We ran ωB97M-V/SMD//B3LYP-D4 on the intermediate of acidic H3O⁺ hydrolysis breaking the In–As bond of the InAs model cluster In(OH)2(H2O)-AsH2 in water (3 further explicit waters, etchant at 1 mol/L, hydrolysis; at this point: with the bond whole and no new group other than water on the metal) and found that its In(central)–As(leaving) Wiberg index is 0.53 and its IAO-derived partial atomic charge on the As being displaced is 0.30 e.